Ir8Sc7Na15O30 in C2/m | hybrid DFT (HSE06) | volume 11.2 Å³ per atom
BiSnW12Ta9 in I4/mmm | DFT (r2SCAN) | volume 17.8 Å³ per atom